Computed values

Calculations on chalcopyrite-type LiPN$_{2}$ with HSE06@PBE yield a computed smallest direct gap of 5.988 eV.

As measured, VN (Fm-3m) has a work function of 2.75 eV (thermionic emission). With PBEsol, we obtain for the (11-20) surface of WC-type VN (P-6m2) (9.5 Å film) a work function of 4.15 eV.